When PtO2F2 in P-1 is calculated with evGW@r2SCAN, the calculated Eg is 3.63 eV.

We ran LDA on yttrium orthoferrite in #167 and found that its calculated Eg is 0.00 eV. In the lab, YFeO3 (Pnma) shows a band gap of 2.6 eV (n-type electrode).

When Cd2Zn2S3Te in #160 (-3% biaxial strain in (0001), no Poisson relaxation) is calculated with LDA, the calculated Eg is 0.00 eV.

When Sb8Te3S9 in Pm is calculated with r2SCAN+D3(BJ), the calculated Eg is 0.79 eV.

We ran PBEsol on KNaBa2Br6 in #146 (ε_biax = -1.5% in the (0001) plane) and found that its calculated Eg is 4.57 eV.

When CdZn3S3Te in #8 (+3% [100] uniaxial strain, lateral dimensions fixed) is calculated with HSE06, the calculated Eg is 1.03 eV.

When ScInN2 in #156 (uniaxial strain ∥ [1-100]: -4.5%) is calculated with r2SCANh, the calculated Eg is 2.25 eV.

We ran optB88-vdW on Ga4Al3NAs6 in #160 (keeping the Ga4Al3NP6 lattice) (remark: doubtful: the gap is so narrow that the bands may be crossed or inverted) and found that its calculated Eg is 0.10 eV.